Computed values

- Li3Co2GaO6 (C2/m, No. 12): r2SCAN+U enthalpy of formation -1.88 eV per atom
- Sc3P2Te (P63/mmc): r²SCAN enthalpy of formation -1.66 eV per atom
- AgCd2AlTe4 (I-42m, No. 121): r2SCAN+rVV10 enthalpy of formation -0.46 eV per atom
- GeAs2Te4 (R-3m, No. 166): r²SCAN enthalpy of formation 0.02 eV per atom
- Cd5OS4 (I-4): r²SCAN enthalpy of formation -0.86 eV per atom
- SrIr2O6 (P-31m, No. 162): r²SCAN enthalpy of formation -1.40 eV per atom
- Y3Cu3Sb4 (I-43d, No. 220): r²SCAN enthalpy of formation -0.83 eV per atom
- PtZnGe (F-43m, No. 216): r²SCAN enthalpy of formation -0.40 eV per atom
- tetracobalt nitride (Pm-3m, No. 221): r²SCAN enthalpy of formation 0.09 eV per atom
- Sc5Se6 (C2/m, No. 12): r2SCAN+rVV10 enthalpy of formation -1.96 eV per atom
- TmCuSe2 (P3m1, No. 156): r2SCANh enthalpy of formation -1.48 eV per atom
- beta1-trinickel silicide: r²SCAN enthalpy of formation -0.43 eV per atom; vs observed: formation enthalpy = -149 kJ/mol, or -0.386 eV/atom (298 K)
- Li8As2Te (R-3m, No. 166): r²SCAN enthalpy of formation -0.91 eV per atom
- Ba3Pd4Sb4 (C2/m, No. 12): r²SCAN enthalpy of formation -0.96 eV per atom
- Fe5O(PO4)3 (P2_1/m, No. 11): r2SCAN+U enthalpy of formation -2.08 eV per atom
- BaLa2ZnO5 (I4/mcm): r²SCAN enthalpy of formation -3.08 eV per atom
- AgGaSnSe4 (I-4, No. 82): r2SCAN+rVV10 enthalpy of formation -0.47 eV per atom
- In6TeO12 (R-3, No. 148): r²SCAN enthalpy of formation -1.73 eV per atom
- NiGaSn (F-43m, No. 216): PBEsol enthalpy of formation -0.29 eV per atom
- Cu2Ge (P6_3/mmc, No. 194): r²SCAN enthalpy of formation 0.16 eV per atom
- LiCuCO3 (Ibca): HSE06 enthalpy of formation -1.42 eV per atom
- ordered ZnSe0.5S0.5 (P-4m2, No. 115): r2SCAN+rVV10 enthalpy of formation -0.89 eV per atom
- AuScSeS (P3m1, No. 156): r²SCAN enthalpy of formation -1.16 eV per atom
- Y6FeSi2S14 (P3): r²SCAN enthalpy of formation -1.83 eV per atom